compound	space group	case	functional	remark	result
Mo	Im-3m	Ag on Mo's site at the 1/2⟨111⟩ screw dislocation, Burgers vector 1/2⟨111⟩, line along ⟨111⟩, one defect per 8.1 Å of line	PBEsol	-	shortest bond length of Ag at the dislocation core 2.69 Å; Löwdin charge on Ag at the dislocation core 0.55 e; separation between the most favourable binding site and the centre of the dislocation core 1.6 Å; excess Voronoi volume of its most stable site in the clean dislocation core 3.3 %
InGaZnO₄ (amorphous, quench rate = 270 K/ps)	-	O atom (bonded to 1 In, 1 Ga and 1 Zn at 1.86 to 2.06 Å), defect-free, quenched sample 7	LAK on r2SCAN geometries	such values missed their lab check; a learned potential made the glass	oxygen-17 quadrupolar coupling C_Q 3.21 MHz
hydroxylated α-cristobalite SiO₂(101) (single silanols, 4.9 OH/nm²)	-	reaction O-SiH3* + NH2 → O-SiH2* + NH3 (hydrogen abstraction by a radical; following O-H* + SiH3(NiPr2) → O-SiH3* + HNiPr2; the grafted Si is bonded to one O of the surface), 1.63 nm² cell	rev-vdW-DF2//r2SCAN+rVV10	not checked against measurements; depends by tenths of an eV on whether the radical is hydrogen-bonded; depends on whether the radical takes a hydrogen bond	forward barrier from the adsorbed state 0.07 eV; transition-state energy relative to the separated reactants -0.39 eV; E(TS) − E(adsorbed products) 1.05 eV; overall activation energy (maximum energy increase from any state to any later state, including desorption) 0.57 eV
reactant complex of the gas-phase abstraction Rh(Me-amd)(CO)2 + H → Rh(CH3NC(CH3)NCH2)(CO)2 + H2	-	doublet; Me-amd: N,N'-dimethylacetamidinate	ωB97X-D3(BJ)	-	S − ΣS(free reactants) at 298 K, 1 bar -104.9 J/(mol K); Rh···H separation in the additional bonding contact between the reactants 1.63 Å; Mayer bond order of the extra rhodium–hydrogen bond connecting the two reactant fragments 0.86; total Hirshfeld charge of the reactant 1 fragment 0.12 e; net spin population (α − β) on the first reactant moiety 0.81
fragmentation of gaseous GeHF₂⁺ to GeHF⁺ and a neutral F atom	-	-	ωB97M-V//ωB97X-D3(BJ)	not checked against measurements	energy change on dissociation at 0 K 4.54 eV
isolated neutral He–Ar atom pair	-	lowest electronic state found, classical scattering by the repulsive part of the potential, Ar striking He at rest, by laboratory energy	scalar-relativistic r2SCAN	this method missed its lab check on noble gases' repulsion below 80 eV	Sn(E = 1098 eV) 232 eV Å²; Sn(E = 3294 eV) 308 eV Å²; Sn(E = 10981 eV) 346 eV Å²; Sn(E = 32942 eV) 301 eV Å²
gas-phase ion-pair formation e⁻ + Hf(EtCp) → Hf⁺ + EtCp⁻ + e⁻	-	-	r2SCAN-D4//ωB97X-D3(BJ)	not checked against measurements; an atom's spin-orbit lowering may be too small	thermochemical threshold at 0 K 9.17 eV
a-Si₃N₄ surface at coverages of 4.3 nm⁻² for NH₂ and 4.3 nm⁻² for NH	-	Cl atom (bonded to 3 F, and to N of the surface) of intact adsorbed ClF3, coverage 0.86 per nm²	r2SCAN ΔSCF on r2SCAN+rVV10 geometries	not checked against measurements; one small patch, and a learned potential made the glass; the surface is metastable, as it has a lower form; at best metastable, as a reacted form is lower	initial-state Cl 2p3/2 chemical shift referenced to Cl bonded to 3 F atoms in the free ClF₃ molecule -2.70 eV
gaseous AlCl(NMe2)2	-	name: chlorobis(dimethylamido)aluminium	binary-encounter-Bethe (BEB) theory on Hartree-Fock orbitals with an ωB97M-V threshold	not checked against measurements	maximum total EI cross section 20.9 Å²; electron energy at the peak of the ionisation cross section 74 eV
Cu₂O(100) slab with 5.6 bridge-bonded OH per nm² (native Cu oxide model)	-	reaction HfCpCl3 → Hf(C5H5)Cl2* + Cl* (with one of the surface's OH pulled off it and onto the Hf, so that the unit has no bond to the surface; HfCpCl3 = trichloro(cyclopentadienyl)hafnium), 1.43 nm² cell	HSE06-D3(BJ)//r2SCAN+rVV10	not checked against measurements; a product has no bond to the surface, and might desorb	reaction energy to the adsorbed products, relative to the separated reactants -1.58 eV
Zr₃Al intermetallic	#221	V(Zr) defect	r2SCAN	this method missed its lab check on diffusion in compounds	barrier height for migration 1.06 eV; sum of defect formation energy and migration barrier, stoichiometric crystal at 300 °C 3.21 eV
gas-phase reaction Ga(allyl) → Ga + allyl	-	-	ωB97M-V//ωB97X-D3(BJ)	not checked against measurements	dissociation energy at 0 K 2.25 eV
amorphous oxide of In and Zn in the atomic ratio 2:1	-	Zn atom (neighbours O at 2.05, 2.11, 2.13, 2.13 and 2.15 Å; nearest metal In at 2.92 Å; 2.95 Å from the defect) at interstitial H (charge +1; as a hydroxyl; nearest metals Zn at 2.7 Å, In at 2.7 Å, In at 2.9 Å, Zn at 3.0 Å and In at 3.2 Å)	r2SCAN	such values missed their lab check; a learned potential made the glass	⁶⁷Zn NMR quadrupolar coupling parameter C_Q 16.0 MHz; EFG asymmetry parameter η 0.32
elemental silicon	-	Ga(Si)–Cᵢ complex, in its lowest form at each charge	HSE06	-	lowest principal value of the force dipole tensor at defect charge q = 0 (positive when it dilates the crystal) -4.1 eV; median of the three elastic dipole tensor eigenvalues for the defect with charge 0 (positive when the crystal tends to expand) 8.9 eV; elastic dipole tensor, max. principal value (q = 0, > 0 for expansion) 15.4 eV
wurtzite AlN with Li on 12.5% of the cation sites and Si on 25% of the cation sites	-	stress-free, one quasi-random Al30Si12Li6N48 cell	r2SCAN+rVV10	this method missed its lab check	thickness-extensional coupling factor squared, k_t² 6.7 %
Hf₀.₅Zr₀.₅O₂ + 12.5 at.% Sc + 12.5 at.% Nb (cation basis), orthorhombic Pbca, antipolar	-	stress-free, one quasi-random Hf12Zr12Sc4Nb4O64 cell	PBEsol	not checked against measurements	energy above the polar orthorhombic phase (Pca2_1) -13.0 meV per formula unit
indium(III) phosphide	#216	ordered alloy with S substituting for 1 of 8 P atoms, neutral In8P7S cell of symmetry F-43m, in shear on (111) along [11-2], other stresses relaxed	HSE06 on r2SCAN geometries	on a coarse k-mesh that may miss the band edges	bandgap between the highest occupied and lowest unoccupied states at the maximum of the r2SCAN stress–strain curve (zero if the guest species contributes free carriers) 0.00 eV
amorphous indium gallium zinc oxide with an atomic ratio of In:Ga:Zn = 5:1:3	-	O atom (neighbours Zn at 2.08 Å (which has 4 O), In at 2.14 Å (5 O), In at 2.15 Å (5 O), In at 2.28 Å (6 O); 2.69 Å from the defect) at an O vacancy (charge 0; the missing O was bonded to 2 In and 2 Zn; nearest metals In at 1.4 Å, Zn at 1.8 Å, Zn at 2.6 Å, In at 2.6 Å and Zn at 3.1 Å), 1 eV broadening, energy scale calibrated to ZnO's measured peak	r2SCAN with half a core hole	not checked against measurements; a learned potential made the glass	peak absorption cross section at the oxygen K edge (1st peak out of 4) 0.84 Mb; absolute height of the 2nd of 4 peaks in the oxygen K-edge absorption spectrum 1.04 Mb; O K-edge absorption cross section at the 3rd of 4 peaks 0.84 Mb; O K-edge absorption cross section at the 4th of 4 peaks 0.33 Mb
thermal atomic layer deposition of Rh on Rh(111) from RhCl₃ and CH₃CH₂OH, with RhCl₃ dosed first	-	doses: 10 Pa for 2 s then 100 Pa for 10 s, with 5 s purges	a mean-field microkinetic model on r2SCAN+rVV10//rev-vdW-DF2 (worse than guessing on published processes)	this model missed its lab check; the slab's lower magnetic state isn't used; unlimited, CVD-like growth from an endless supply of gas	net Rh deposition per ALD cycle at 300 °C 0.67 atoms/nm²; net Rh deposition per ALD cycle at 400 °C 4.5 atoms/nm²
octafluorocyclobutane adsorbed on bare C54-TiSi2(001)	-	coverage 0.64 per nm², reacted: split into F (on Ti), C4F5 (on Ti) and 2 × F (on Si and Ti), 3 C-F bonds opened	r2SCAN+rVV10	not checked against measurements; the thin slab distorts; the surface is metastable, as it has a lower form; other products may be lower	energy change on reactive adsorption of the gas-phase molecule (negative if exothermic) -6.47 eV
interface model of orthorhombic Hf₀.₅Zr₀.₅O₂(100) on a-SiO₂	-	Zr atom (bonded to 7 O at 2.00 to 2.33 Å; 3.0 Å from the defect's centre; 1.1 Å into the orthorhombic Hf0.5Zr0.5O2 from the interface) at interstitial H (charge +1; 1.4 Å into the amorphous SiO2 from the interface) in a stack	HSE06 ΔSCF	atoms' shifts narrowly missed their lab check; one small model of the interface; the alloy is an ordered stand-in	Zr 3d binding energy shift with respect to the same atom without the defect 0.61 eV
dissociation of adsorbed CH₃CH into adsorbed CH₃C and H on the Co/Si-terminated CoSi(100) surface	-	-	optB88-vdW//rev-vdW-DF2	the same calculation in rev-vdW-DF2 missed its lab check	reaction barrier measured from the adsorbed reactant 0.68 eV
gas-phase dissociative ionization e⁻ + PGMEA → CH3OCH2CH(CH3)OCO + CH3⁺ + 2 e⁻	-	parent molecule: 1-methoxy-2-propyl acetate	PBE0-D3(BJ)//ωB97X-D3(BJ)	-	thermochemical threshold at 0 K 13.92 eV
isolated neutral Ar–Nb atom pair	-	lowest electronic state found, spin-unrestricted	scalar-relativistic PBE0	unlike r2SCAN's	net number of unpaired electrons at 0.5 Å 1; net number of unpaired electrons at 1.4 Å 3; net number of unpaired electrons at 1.5 Å 3